{"formula": "amorphous phase of In-Ga-Zn-O with 1:2:1 cation stoichiometry", "case": "O atom (bonded to 1 In, 1 Ga and 1 Zn; 2.92 Å from the defect) at an O vacancy holding one H (charge +1; as H on metal; the missing O was bonded to 2 Ga and 1 Zn; nearest metals Ga at 1.7 Å, Zn at 2.2 Å, Ga at 2.9 Å, Ga at 3.0 Å and Zn at 3.3 Å)", "xc": "r2SCAN", "remark": "such values missed their lab check; a learned potential made the glass; includes a lasting rearrangement of the glass", "¹⁷O C_Q [MHz]": 5.18, "electric-field-gradient (EFG) asymmetry η": 0.47}
{"formula": "cubic Si", "sg": "Fd-3m, #227", "case": "substitutional Hf on the Si site at the interstitial-type Frank partial dislocation, Burgers vector 1/3⟨111⟩, line along ⟨110⟩, fault plane (111), core structure: 5/7 ring, with every atom fourfold, one defect per 15.4 Å of line", "xc": "HSE06 on r2SCAN geometries", "remark": "not checked against measurements", "lowest-formation-energy charge state in the dislocation core, EF at midgap [e]": 0.00, "equilibrium charge state q in the bulk for EF = E_VBM + Eg/2 [e]": 0.00, "charge transition level ε(+1/0) at the dislocation core, relative to the bulk VBM [eV]": 0.26}
{"formula": "a-HfO2 with each replaced O exchanged for 2 F, 7.5 per nm², starting from the bare surface", "case": "recoil ejection of HfF from the surface, 1.19 nm² cell, 0 K, initial velocity along the outward normal given to the whole HfF unit, which is anchored by 6 Hf-F bonds and whose Hf sits 1.82 Å below the top atom", "xc": "PBEsol on r2SCAN geometries", "remark": "not checked against measurements; a learned potential made the glass", "single-point removal energy of neutral HfF with no geometry optimization [eV]": 21.75}
{"formula": "Ga-Zn-O in the amorphous phase (Ga:Zn at. ratio 1:2)", "case": "O atom (bonded to 1 Ga and 2 Zn at 1.82 to 2.02 Å), no defects, quench #3", "xc": "r2SCAN with semicore states", "remark": "such values missed their lab check; a learned potential made the glass", "¹⁷O C_Q [MHz]": -5.07}
{"formula": "Ni_5 on clean AlN(10-10)", "case": "most stable cluster geometry obtained, surface reaction not included", "xc": "rev-vdW-DF2", "remark": "the same calculation in r2SCAN+rVV10 missed its lab check", "cluster binding energy per atom vs. separated adatoms on the surface (positive = bound) [eV]": 0.80, "E_(N−1) + E1 − EN (adsorbed clusters and isolated adatom) [eV]": 1.21}
{"formula": "gaseous SiF3(iPr-amd)", "case": "name: (N,N'-diisopropylacetamidinato)trifluorosilane", "xc": "G0W0@ωB97X-D3(BJ)//ωB97X-D3(BJ)", "remark": "not checked against measurements", "binding energy of occupied level 32, counted from the highest, with levels of like energy grouped [eV]": 30.5, "binding energy of occupied level 33, counted from the highest, with levels of like energy grouped [eV]": 35.8, "binding energy of occupied level 34, counted from the highest, with levels of like energy grouped [eV]": 36.8}
{"formula": "symmetric Σ5 [001] tilt grain boundary on the (210) plane of CsCl-type NiAl containing Co in place of Ni", "case": "GB solute coverage = 1.36 atoms nm⁻²", "xc": "r2SCAN + Landauer transport", "remark": "this method missed its lab check on pure metals' clean boundaries; the solute hardly binds there; the solute's site lies off the boundary plane; what a magnetic solute adds depends strongly on the functional; the functionals differ on the solute's moment; may not be converged", "specific resistance of the spin-up channel [fΩ m²]": 1.59, "specific resistance of the spin-down channel [fΩ m²]": 2.04}
{"formula": "an S vacancy with added F near the interface of amorphous Al2O3 on monolayer MoS2", "case": "1.5 Å into the monolayer MoS2 from interface 1", "xc": "HISS", "remark": "one site in one model; not checked against measurements", "passivation reaction energy (negative if exothermic) exchanging atoms with F2 molecules at a Fermi level at mid-gap of monolayer MoS2 [eV]": -3.82, "passivation reaction energy (negative if exothermic) from HF, releasing 1/2 H2 (Fermi level at mid-gap of monolayer MoS2) [eV]": -0.78}
{"formula": "a bilayer of ZrSSe (Se-Zr-S from the bottom) on PtSe2 with its upper layer shifted 5/12 of the cell's long diagonal from AbC CaB stacking", "case": "sites lettered from the bottom, anions in capitals, strained to a common lattice, AbC AbC is at 1/3", "xc": "r2SCAN+rVV10", "remark": "not checked against measurements", "stacking energy relative to AbC AbC [meV per unit cell]": 14.92, "vertical separation between the closest atomic planes of neighboring layers [Å]": 3.104, "potential step ΔV (upper minus lower vacuum) [mV]": 19.4}
{"formula": "bare Ru(0001)", "case": "C atom (in C14H18Ru; bonded to H and 2 C, and to Ru of the surface; C-C 1.43 to 1.47 Å, C-surface Ru 2.19 Å) of reacted Ru(EtCp)2 (rearranged), coverage 0.99 per nm²", "xc": "r2SCAN ΔSCF on r2SCAN+rVV10 geometries", "remark": "not checked against measurements; other products may be lower", "core-level C 1s binding-energy shift (relative to C bonded to H, 2 C and Ru in gaseous Ru(EtCp)2, the lower in binding energy of 2 such, after adding the adsorbate-free surface's work function) [eV]": -1.02, "initial-state part of the C 1s shift (relative to C bonded to H, 2 C and Ru in gaseous Ru(EtCp)2, the lower in binding energy of 2 such, after adding the adsorbate-free surface's work function) [eV]": 1.27, "final-state (screening) part of the C 1s shift (relative to C bonded to H, 2 C and Ru in gaseous Ru(EtCp)2, the lower in binding energy of 2 such, after adding the adsorbate-free surface's work function) [eV]": -2.29}
{"formula": "Mo(110), with half a layer of O in threefold hollows (2×1), then modified (added F: 7.2 per nm²)", "case": "recoil ejection of F from the surface, F sitting 0.02 Å below the top atom, 3-fold coordinated to substrate Mo, kicked straight out along the normal, lateral cell area 1.12 nm², 0 K", "xc": "r2SCAN", "average F-Mo bond length to the surface before the kick [Å]": 2.20, "Bader effective charge of the struck fluorine atom before momentum transfer [e]": -0.64, "mean partial charge from Bader analysis on the molybdenum attached to it before momentum transfer [e]": 0.71}
{"formula": "pristine Cu(111) after an uptake of 4.6 S atoms nm⁻²", "case": "recoil ejection of S from the surface, primary knock-on atom S in the topmost position, 3 S–Cu bonds to the slab, directed along the normal toward vacuum, 0.66 nm² cell, 0 K", "xc": "r2SCAN+rVV10 on r2SCAN geometries", "remark": "the same calculation in r2SCAN missed its lab check on differences between elements' cohesive energies", "vertical dissociation energy for removing a neutral sulfur atom at fixed geometry [eV]": 4.75}